Calculated properties

ωB97M-V/SMD//B3LYP-D4 predicts that the aqueous cleavage of the Si-Ge bond of SiH2(GeH3)-GeH3 (a cluster model of SiGe) by F⁻ (2 further explicit waters, etchant at 1 mol/L, associative path) (remark: this method missed its lab check) has an Eel(product complex) − Eel(separated reactants) of -77.0 kJ/mol.
DFT-HSE06 predicts that Al on Ga's site next to Zn on Ga's site in wurtzite GaN in P63mc (charge 0, spin 1/2, about C1 symmetry) has a total spin population on the Al atoms of 0.00 electrons, a total spin population on the Ga atoms of -0.03 electrons, a total spin population on the N atoms of 0.99 electrons and a total spin population on the Zn atoms of 0.04 electrons.
r²SCAN + harmonic transition-state theory predicts that Heᵢ diffusion in Ti₅Si₃ in P6₃/mcm (along the [001] axis of maximum diffusivity) (remark: not checked against measurements) has a log₁₀ D (D in m²/s) at 100 °C of -9.4, a log₁₀ D (D in m²/s) at 400 °C of -7.3, a log₁₀ D (D in m²/s) at 800 °C of -6.3, an activation energy for diffusion from the Arrhenius slope at 400 °C of 0.36 eV and a log10 D0 (D0 in m²/s, T = 400 °C) of -4.6.
DD-r²SCAN gives Co on Ga's site in zinc-blende GaP in F-43m (net spin 2 μB at charge 0 and 3 μB at charge -1) (remark: depends on the cell's size; such values missed their lab check) a classical (Franck-Condon) emission energy for radiative electron capture at charge 0 of 2.04 eV, a vertical defect-to-conduction-band transition energy, initial charge -1 of 2.15 eV, a photon energy of vertical emission on hole capture at charge -1, if radiative of 0.20 eV and an E_abs for hole photoemission to the valence band from q = 0 (vertical) of 0.31 eV.
PBEsol on HSE06 geometries gives the F-W pair (FO–WHf) in ZrHfO₄ in Pc (polar orthorhombic phase, Hf and Zr in alternate (001) planes, charge 0, spin 3/2, on the O site with 2 Hf and 1 Zr at a mean 2.11 Å, about C1 symmetry, nucleus: O with 2 Zr at 2.01 to 2.14 Å and 1 W at 2.06 Å, 2.06 Å from the atom with the most spin) (remark: the sign means little, as η is near 1) a nuclear quadrupole coupling constant of ¹⁷O of -2.11 MHz.
harmonic transition-state theory on RPBE//rev-vdW-DF2 predicts that the surface reaction CH₃N(CH₃)CHCH₂(a) → N(CH₃)₂(a) + CH₂CH(a) on NiSi(010) terminated by both Ni and Si atoms (cell with b < a < c) has a log10 k_fwd (s⁻¹) at 200 °C of 4.5, a log10 k_fwd (s⁻¹) at 300 °C of 6.1, a log10 k_fwd (s⁻¹) at 400 °C of 7.3, a log10 of the reverse rate constant in s⁻¹ at 300 °C, per site at unit coverages of 2.0 and a log10 of the reaction probability per incident gas molecule at 300 °C of -7.6.
r²SCAN+rVV10 predicts that the band of the rock of CH3 bonded to Si (the highest in wavenumber of 3 such; 3 modes per cell) at the reacting site after the step SiHMe3 → SiMe3* + H* on Ir(111) (clean) (supercell cross-section 1.0 nm²) (remark: such values missed their lab check in r2SCAN+rVV10; the product may have lower forms) has an ω_harm (lowest mode of the band) of 818 cm^-1 and an upper end of the band's harmonic frequency range of 835 cm^-1.
RPBE on r²SCAN geometries gives the S knock-on in WS₂ (2H polytype, 3-fold W-coordinated, 150-atom supercell at 0 K, r2SCAN+rVV10 lattice constants, recoil along [-1 0.04 0.96 0.42], 4° from the nearest bond direction, impact parameter 0.2 Å to the W atom 2.4 Å ahead, single trajectory at a 17.2 eV recoil) (remark: not checked against measurements) an excess potential energy ΔE_pot over the pristine lattice at the trajectory's highest-energy snapshot of 15.17 eV.
r²SCAN+rVV10 predicts that Br-covered Pd(111) at a coverage of 7.6 Br atoms/nm², starting from the clean surface (0.79 nm^2 surface supercell) (remark: a rebuilt layer, which a real surface needn't reach; its electronic state is in doubt; r2SCAN+rVV10's magnetism here may be an artefact) has a no. of broken back bonds (whole cell) of 8.
r²SCAN+rVV10 gives the reaction O-H* + ZnMe2 → O-ZnMe* + CH4 (first ligand exchange) on OH-terminated amorphous InGaZnO₄ (6.9 OH nm⁻²) (slab area 1.16 nm² per cell) (remark: one patch of a glass that a learned potential made) an ε_HOMO of the product slab relative to the vacuum level after removal of any volatile product of -5.79 eV, an energy of the slab's lowest unoccupied state relative to the vacuum level after reaction and removal of any gas-phase product of -3.97 eV and a change in outward dipole moment per cell from the pre-reaction to the post-reaction surface (any gaseous product removed) of 0.01 e Å.
rev-vdW-DF2 gives the reaction Rh(hfac)* → Rh* + hfac* on Rh(100) (hfac: hexafluoroacetylacetonate) (remark: this method puts whole depositions too far uphill; a bond is so stretched that an adsorbate may be little more than its pieces) a reaction energy with each species adsorbed separately of -0.06 eV.
rev-vdW-DF2 predicts that Ta in place of one Ru atom in the top plane of the Ru(10-11) surface (remark: this method missed its lab check on pure metals) has an E_f(Ta_Ru) with respect to solid Ta and Ru of -0.93 eV and an energy of segregation from the corresponding site 4.4 Å deep to this site (negative if favorable) of -0.18 eV.
HSE06 ΔSCF on r²SCAN+rVV10 geometries predicts that a surface C atom (bonded to 3 H, and to C of the adsorbate; 2.0 Å above the adsorbate-free surface's top heavy atom) beside reacted NiCp2 (turned into C11H13Ni (with CH3 from the slab, on Si)) on trimethylsilylated α-cristobalite SiO₂(101) (2.4 OSiMe3/nm², 2.4 OH/nm²) (coverage 0.61 × 10¹⁴ cm⁻²) (remark: its lab check passed, but had no case like this; one of several forms of this termination; other products may be lower) has a C 1s core-level binding energy (CLBE, from the surface's pre-adsorption vacuum level, aligned to one measured peak) of 289.46 eV.
r²SCAN+rVV10 predicts that a gain peak (mostly the scissor of BH2 bonded to B) in the infrared difference spectrum (after less before, reacting groups only, field normal to the surface, 20 cm-1 line width) of the step Si-H* + B2H6 → Si-B2H5* + H2 on H-terminated Si(100)-(2×1) (one H per dimer atom) (supercell cross-section 1.2 nm²) (remark: the product may have lower forms) has a harmonic vibrational frequency of 1168 cm^-1.
ωB97M-V/SMD//B3LYP-D4 predicts that the second transition state in the aqueous cleavage of the Si-O bond of Si(OH)F2-OH by HF2⁻ (3 further explicit waters, etchant at 1 mol/L, associative path; at this point: 2 H transfers) has a Wiberg bond order between the central Si and the leaving O of 0.74, an intrinsic atomic orbital (IAO) charge on the Si center of 2.01 e and a leaving-oxygen IAO charge of -0.95 e.
DD-RSH-CAM predicts that a Pd substitutional on As (PdAs) in alpha-As₂Se₃ (site 4e (3 × Se, mean bond length 2.42 Å)) has a Pd–Se nearest-neighbour bond length for charge +1 of 2.42 Å, an off-center displacement of Pd (charge state +1) of 0.51 Å, a Pd–Se nearest-neighbour bond length for charge 0 of 2.43 Å, an off-center displacement of Pd (charge state 0) of 0.46 Å, a Pd–Se nearest-neighbour bond length for charge -1 of 2.43 Å and an off-center displacement of Pd (charge state -1) of 0.38 Å.
r²SCAN+rVV10 gives Y:HfO₂ in the antipolar Pbca phase, 6.25 cation% Y, with compensating V_O on 1.56% of O sites (0% biaxial strain relative to the polar phase's (111) plane, lowest-energy orientation for this phase, one Hf₃₀Y₂O₆₃ SQS cell) a mean qB(Y) of 2.25 e, a mean qB(Hf) of 2.73 e and a mean qB(O) of -1.37 e.
DFT-r2SCAN predicts that a Ga atom (bonded to 5 O; 2.58 Å from the defect) at interstitial H (charge +1; as a hydroxyl; nearest metals Ga at 2.4 Å, Ga at 2.6 Å, Ga at 2.9 Å, Ga at 2.9 Å and In at 3.1 Å) in non-crystalline In-Ga oxide of metal composition In:Ga = 1:5 (remark: not checked against measurements; a learned potential made the glass; includes a lasting rearrangement of the glass; without the cell's charged background, about 0.2 eV higher per unit of positive charge; with the core hole its sign may differ) has an initial-state ΔBE(Ga 1s) vs. the Ga mean in the defect-free film of -0.30 eV and an initial-state contribution to the Ga 1s binding energy shift, referenced to the same atom with no defect present of 0.12 eV.
a collision-limit estimate on r²SCAN-D4//PBE0-D3(BJ) predicts that the gas-phase reaction W(C6H6)2 → W(C6H6) + C6H6 (remark: not checked against measurements; a ground state's spin is unsure) has an upper bound on log10(k∞/s⁻¹) at 200 °C of -22.9 and an upper bound on log10(k∞/s⁻¹) at 300 °C of -15.5.
DFT-r2SCAN gives the C-Lu pair (CO–LuHf) in baddeleyite-type HfO₂ (minimum-energy configuration at every charge state) (remark: its two charges lie on unlike sites or axes; not checked against measurements) a triple donor level (3+/2+) above Ev of 1.79 eV, a linear pressure coefficient of ε(+3/+2) − E_VBM of -42 meV/GPa and a shift per unit pressure of the (+3/+2) trap depth measured from the conduction band edge, EC − ET of 47 meV/GPa.
PBEsol on HSE06 geometries predicts that the Hf-vacancy pair (HfAl–VAl) in theta-Al₂O₃ (charge +1, spin 3/2, on the Al site with 4 O at a mean 1.77 Å and the Al site with 4 O at a mean 1.77 Å, about Cs symmetry, nucleus: Al with 4 O at 1.74 to 1.80 Å, 1.8 Å from the atom with the most spin, mean of 2 alike) (remark: the ground state is unsure) has a quadrupole coupling constant CQ(²⁷Al) of -6.30 MHz and a local spin population from Voronoi analysis of -0.002 electrons.
binary-encounter-Bethe (BEB) theory on G0W0 levels//ωB97X-D3(BJ) gives gaseous SnCl2(OH)2 (name: dichlorodihydroxotin) (remark: not checked against measurements) a total EI cross section (200 eV) of 10.6 Å², a total EI cross section (500 eV) of 6.26 Å² and a total EI cross section (1000 eV) of 3.80 Å².
harmonic transition-state theory on rev-vdW-DF2 gives NH₃* dissociation into NH₂* + H* on the Mo(321) surface at an acac coverage of 1.8 nm⁻² (1.67 nm² cell, acac: acetylacetonate) (remark: this method missed its lab check on clean surfaces' barriers; the layer has a lower arrangement that the search missed; any barrier to entering the layer is left out) a log10 of the probability of reaction per impinging gas molecule at 300 °C, provided the layer does not block it of 0.0.
DFT-r2SCAN predicts that vanadium diffusion via vacancies in RuSi in Pm3̄m (on the Ru sublattice, in a pair with one Ru vacancy) has a Bader atomic charge of vanadium in the transition-state configuration of 0.72 e, a magnetic moment of V at the transition state of 0 μB, a relaxation volume ΔV_rel at the transition state of 1.9 Å3, a minimum V-Si distance at the transition state of 2.44 Å and a minimum V-Ru distance at the transition state of 2.94 Å.
DD-r²SCAN gives N on O's site in anatase TiO2 in I41/amd (net spin 1 μB at charge +4 and 2 μB at charge +3, in a metastable form at charge +4) (remark: it has rearranged away from the named sites; one charge is never the lowest (negative U); from an extrapolated curve; such values missed their lab check) a structural relaxation energy of the q = +3 state from the atomic positions of the q = +4 state of 3.86 eV.
RPBE on r²SCAN geometries predicts that La diffusion via vacancies in AlV₂C in P6₃/mmc (on the Al sublattice, in a pair with one Al vacancy) (remark: not checked against measurements; may not be converged with the cell's size) has a vacancy–solute binding energy, positive for attraction of 1.23 eV.
a mean-field microkinetic model on r²SCAN+rVV10//rev-vdW-DF2 (worse than guessing on published processes) predicts that thermal (non-plasma) ALD of ZrAl₃ on Al-terminated ZrAl₃(110) with the D0₂₃ structure, using ZrF₄, Al(CH₃)₃ and H₂ in sequence (doses: 10 Pa for 2 s then 100 Pa for 10 s then 100 Pa for 10 s, with 5 s purges) (remark: this model missed its lab check; saturation is unsure, as dense layers rebuild the surface; the cycles deposit an excess of the co-reactant's metal, off the film's composition, with solid C favoured; the co-reactant alone keeps depositing its own metal) has a net growth per cycle (GPC) of Al at 400 °C of 64 atoms/nm² and a net growth per cycle (GPC) of Zr at 400 °C of 2.1 atoms/nm².
DFT-r2SCAN predicts that a Ga atom (with a share of the trapped electrons; neighbours O at 1.90, 1.91 and 1.91 Å; nearest metal Ga at 2.47 Å; 1.51 Å from the defect) at an O vacancy with one H 2.8 Å away (charge -1; as H on metal; the missing O was bonded to 3 Ga; the metals nearest to the vacant site are Ga at 1.5 Å, Ga at 1.6 Å, Ga at 2.3 Å, Ga at 2.9 Å and Ga at 3.1 Å) in non-crystalline Ga-Zn oxide of metal composition Ga:Zn = 5:1 (remark: not checked against measurements; a learned potential made the glass; metals trap two of the electrons; without the cell's charged background, about 0.2 eV higher per unit of positive charge; with the core hole its sign may differ) has an initial-state ΔBE(Ga 1s) vs. the Ga mean in the defect-free film of -0.35 eV and an initial-state contribution to the Ga 1s binding energy shift, referenced to the same atom with no defect present of -0.19 eV.
r²SCAN+rVV10 on rescaled r²SCAN geometries predicts that one fluorine atom captured by a single vacancy in Au in Fm3̄m (fluorine uptake from gaseous F₂ at a site bordered by 12 Au, counting the cost of creating the vacancy) (remark: not checked against measurements) has a solution energy E_sol excluding zero-point energy of -1.13 eV.
r²SCAN ΔSCF gives amorphous In-Zn oxide (In:Zn = 1:3) (defect-free) (remark: such values missed their lab check; a learned potential made the glass) a change in the average core-level binding-energy difference O 1s minus Zn 2p from crystalline ZnO, maximum among 7 quenched samples of -0.44 eV and a sample-to-sample variation (1σ) of the shift in the average O 1s minus Zn 2p binding-energy separation for 7 quenched samples of 0.05 eV.
r²SCAN-D4//rev-vdW-DF2 gives solid Ga2(C7H13N2)2(Me)4 (C7H13N2 has SMILES CC(C)[N-]C1=NCCC1) (molecular solid in P21/c, primitive cell of 2 formula units, assumed to pack like the corresponding aluminum compound) (remark: the same calculation in rev-vdW-DF2 missed its lab check on differences between like compounds; melting and decomposition are ignored; this method overstates metal-organics' vapor pressures, on average over tenfold) a log10 of the vapor pressure in Pa at 25 °C of -0.8.
DFT-HSE06 gives F on O's site next to Li on Ga's site in beta-Ga2O3 in C2/m (charge +2, spin 3/2, on the Ga site with 4 O at a mean 1.84 Å and the O site with 4 Ga at a mean 2.01 Å, about Cs symmetry, nucleus: O with 1 Li at 1.89 Å and 2 Ga at 1.89 to 2.02 Å, 2.99 Å from the atom with the most spin, mean of 2 alike) (remark: the ground state is unsure) a principal component of A(¹⁷O) with the smallest absolute value of 21.4 MHz, a ¹⁷O principal hyperfine coupling constant (middle by magnitude) of 21.8 MHz, a ¹⁷O HFC principal value Aii (greatest in magnitude) of -104 MHz and a core contribution to the ¹⁷O Fermi contact term of 35.8 MHz.